Computed values

[HSE06 ΔSCF on r2SCAN geometries] reduced-density amorphous InGaZnO4 (ρ = 4.75 g cm⁻³), In atom (neighbours O at 2.06, 2.10, 2.14, 2.17 and 2.19 Å; nearest metal Zn at 3.08 Å), defect-free, melt-quenched sample 4 (remark: not checked against measurements; a learned potential made the glass): indium 3d core-level binding energy minus its mean value in the film without defects = -0.23 eV